Calculated properties

## NbMoS3Se in P1, Cl atom occupying a Se lattice site, site fraction 1/6
r²SCAN results
remark: doubtful: it includes the strain energy of another functional's geometry
ΔE_sub: -1.13 eV

## Ga3Al4P7 in Imm2, Zn atom occupying an Al lattice site (site 1 of 2), site fraction 1/8
r2SCAN+SOC results
ΔE_sub: 1.69 eV

## CaCu2O3 in Pmmn, La atom occupying a Ca lattice site, site fraction 1/8
r2SCAN+rVV10+SOC results
remark: doubtful: it includes the strain energy of another functional's geometry
ΔE_sub: -1.44 eV

## HfRhNi2 in P4/mmm, Co atom occupying a Rh lattice site, site fraction 1/8
SevenNet-l3i5 (machine-learned potential) results
ΔE_sub: 0.85 eV

## TiSnS3Se in Imm2, As atom occupying a Se lattice site, site fraction 1/6
HSE results
ΔE_sub: 1.44 eV

## Sc6PtSn2 in P31m, Sb atom occupying a Sn lattice site, site fraction 1/12
SCAN+rVV10 results
remark: doubtful: it includes the strain energy of another functional's geometry
ΔE_sub: -0.44 eV

## InCdBr3 in Pnma, Te substituting for Br (2-fold site), 1 in 24
HSE results
ΔE_sub: 1.77 eV

## RuSi4P4 in P1, Sn atom occupying a Si lattice site (site 2 of 4), site fraction 1/16
r²SCAN results
ΔE_sub: 0.92 eV

## Cu3Au-type VIr3, Ti atom occupying a vanadium lattice site, site fraction 1/8
r²SCAN results
ΔE_sub: -1.16 eV

## hexagonal LuH3, Zr atom occupying a Lu lattice site, site fraction 1/6
BEEF-vdW results
ΔE_sub: 1.10 eV

## orthorhombic PtSi in Pnma, Cu substituting for Pt, 1 in 16
HSE results
ΔE_sub: 1.88 eV

## 3R-CuInO2, Ga atom occupying an In lattice site, site fraction 1/7
GGA-PBEsol results
ΔE_sub: -0.64 eV